Simulation summary

Within r2SCAN+rVV10, Na2PtBr6 (P-31m, no. 162) is found to have a magnetic moment per atom of 0.00 μB/atom.

Within r2SCAN+U, SrFeSn2O6 (P63/mcm, no. 193) is found to have a magnetic moment per atom of 0.00 μB/atom.

Within r2SCAN, KCuWS4 (I-4, no. 82) is found to have a magnetic moment per atom of 0.00 μB/atom.

NbNiB (P-62m) was studied in r2SCAN, where its magnetic moment per atom equals 0.00 μB/atom.

In3GaAl2O9 (Cm, no. 8) was studied in r2SCAN, where its magnetic moment per atom equals 0.00 μB/atom.

Within PBE+U, CoF4 (P21/c, no. 14) (remark: the magnetic order is undecided) is found to have a magnetic moment per atom of 0.60 μB/atom.

Li4CaTe3 (R-3m, no. 166) was studied in PBE, where its magnetic moment per atom equals 0.00 μB/atom.

cubic Laves phase NpFe2 was studied in PBE, where its magnetic moment per atom equals 0.10 μB/atom. In experiments on it, the saturation moment per atom is 0.867 μB (cubic Laves phase (MgCu2 type), magnetization).

Within LDA, K2Ba2W3O12 (P1, no. 1) is found to have a magnetic moment per atom of 0.00 μB/atom.

Within r2SCAN, WFe4CoAl4 (P4/m, no. 83) is found to have a magnetic moment per atom of 0.00 μB/atom.

Within r2SCAN, K5IO6 (P31m, no. 157) is found to have a magnetic moment per atom of 0.00 μB/atom.

CaEuTi2O6 (Cmmm, no. 65) was studied in r2SCAN (remark: the magnetic order is undecided), where its magnetic moment per atom equals 0.68 μB/atom.

Within r2SCAN+rVV10, YHg3Br6 (C2/m) is found to have a magnetic moment per atom of 0.00 μB/atom.

CoI2 (I-4) was studied in r2SCAN+U, where its magnetic moment per atom equals 0.00 μB/atom.

Mn3Co4Ge (I4/mmm, no. 139) was studied in r2SCAN, where its magnetic moment per atom equals 1.63 μB/atom.

Within r2SCAN+U, KFeIr2O8 (P2/c, no. 13) is found to have a magnetic moment per atom of 0.00 μB/atom.